First-principles data

DFT-HSE06 predicts that La3ScO (Pm-3m) has a density of states within about 0.4 eV of the Fermi energy of 0.754 states/eV per atom. DFT (LDA) gives EuGe2-type barium disilicide a density of states within about 0.4 eV of the Fermi energy of 0.352 states/eV per atom.